MgCd2Hg2Te5 (space group C2/m) was studied in r2SCAN, where its a-axis lattice constant equals 14.26 Å, its cell length b equals 4.247 Å, its lattice parameter c equals 10.51 Å, its ρ_calc equals 7.601 g/cc, its average nearest-neighbor distance equals 2.983 Å and its angle β between the conventional lattice vectors a and c equals 117.8 degrees.